Computed values

When emplectite (BiCuS2) is calculated with DFT-PBE, the crystallographic density Dx is 6.21 g/cm3, the E_hull (compound itself excluded from the hull) is -9 meV atom⁻¹ and the cohesion energy is 3.33 eV atom⁻¹. Experiment gives it a density of 6.38 g/cm³ (emplectite). When Ag2Au5In3Pt2 (P4/mmm) is calculated with DFT (r2SCAN), the crystallographic density Dx is 15.05 g/cm3, the E_hull (compound itself excluded from the hull) is 74 meV atom⁻¹, the cohesion energy is 3.67 eV atom⁻¹ and the D(EF) is 0.22 per eV per atom.